DFT results

r2SCAN+SOC predicts that AuIn (Pnma, #62) (+3.6% strain along [100], no Poisson relaxation) (remark: doubtful) has an E_strained − E_unstrained of 8.965 meV/atom.